According to harmonic transition-state theory on rev-vdW-DF2, the elementary step cyclo[CH$_2$CH$_2$CH$_2$CH$_2$CH$_2$CH]* → cyclo[CH$_2$CH$_2$CH$_2$CH$_2$CHCH]* + H* on the Ru(0001) surface (remark: this method missed its lab check on barriers) has a log10 of the forward rate constant in s⁻¹ at 200 °C of 10.9, a log10 of the forward rate constant in s⁻¹ at 300 °C of 11.3, a log10 of the forward rate constant in s⁻¹ at 400 °C of 11.6 and a lg(k$_{rev}$/s⁻¹) at 300 °C, site-normalised, unit coverages of 6.1.